Calculated properties

Formula, System, Functional, Remark, Result
β-Si3N4(0001) with 6.0 NH2/nm² and 6.0 NH/nm², "band of the bend of NH bonded to two Si (the higher in wavenumber of 2 such; one mode per cell) at the reacting site before the step N-H* + SiMe2(NMe2)2 → N-SiMe(NMe2)2* + CH4, in-plane cell area of 1.5 nm²", r2SCAN+rVV10, not checked against measurements, infrared band strength per cell for out-of-plane polarisation 9.3 km/mol
two-atom system of uncharged Cr and As in free space, "lowest-lying state found, measured from the free-atom dissociation limit", scalar-relativistic CCSD(T), not checked against measurements, interaction energy at a separation of 0.4 Å 2610.2 eV; interaction energy at a separation of 0.45 Å 1807.1 eV; interaction energy at a separation of 0.5 Å 1287.5 eV; interaction energy at a separation of 0.6 Å 711.8 eV; interaction energy at a separation of 0.7 Å 429.1 eV; interaction energy at a separation of 0.8 Å 268.3 eV
gaseous CoCl(C2H4), name: chloro(ethylene)cobalt, ωB97M-V//ωB97X-D3(BJ), not checked against measurements; spin-contaminated, EA_ad 0.84 eV
shandite Ni3Pb2S2, geometry optimized at the r²SCAN level, LAK + Boltzmann transport with a constant relaxation time, the same calculation in r2SCAN missed its lab check on Hall coefficients for a constant mean free path, weak-field ordinary Hall coefficient at 295 K with the magnetic field along the a axis -14.9 ×10⁻¹⁰ m³/C; low-field ordinary Hall coefficient RH at 295 K for B ∥ c -26.1 ×10⁻¹⁰ m³/C; direction-averaged ordinary low-field Hall coefficient RH at 295 K (negative for electrons) -18.7 ×10⁻¹⁰ m³/C